DFT results

Calculations on the aqueous cleavage of the Si-O bond of Si(OH)3-OCH3 (a cluster model of deposited SiO2) by water (helped by H3PO4) (plus 3 explicit H2O, etchant conc. 1 M, proceeding associatively) with ωB97M-V/SMD//B3LYP-D4 (remark: this method missed its lab check) yield a maximum Gibbs energy rise from the reactants or any minimum to a later transition state at 25 °C of 69.4 kJ mol⁻¹, a log₁₀(k_TST/s⁻¹) per bond (25 °C, [etchant] = 1 M) of 0.6 and a decimal logarithm of the second-order Eyring rate coefficient per bond in dm³ mol⁻¹ s⁻¹ at 25 °C and infinite dilution of 0.6. With PBE0-D3(BJ)/SMD//B3LYP-D4, we obtain for the aqueous SiF3-OSiH3 + H3PO4 reaction (Si–O cleavage, SiO2 cluster model) (with 4 extra explicit water molecules and 1 M etchant, via an associative route other than the lowest route identified) (remark: this method missed its lab check) a maximum Gibbs energy rise from the reactants or any minimum to a later transition state at 25 °C of 46.0 kJ mol⁻¹. With r2SCAN-D4/SMD//B3LYP-D4, we obtain for the aqueous oxidation of the Si-Si bond of SiF3-SiH2CH3 (a cluster model of carbon-doped silicon) by peracetic acid (stepwise oxidative pathway, 1 M etchant, 3 added explicit waters) (remark: this method missed its lab check) a maximum Gibbs energy rise from the reactants or any minimum to a later transition state at 25 °C of 29.7 kJ mol⁻¹ and a log₁₀(k_TST/s⁻¹) per bond (25 °C, [etchant] = 1 M) of 7.6. Calculations on the aqueous cleavage of the Si-N bond of Si(NHSiH3)(NH2)2-NH2 (a cluster model of silicon nitride) by HF with HCl (3 further explicit waters, etchant at 1 mol/L, its parts already together, an alternative to the lowest path found, associative path) with LC-ωPBE-D3(BJ)/SMD//B3LYP-D4 (remark: this method missed its lab check; ωB97M-V's Si-N barriers are far below those from measured etch rates) yield a maximum Gibbs energy rise from the reactants or any minimum to a later transition state at 25 °C of 36.2 kJ mol⁻¹.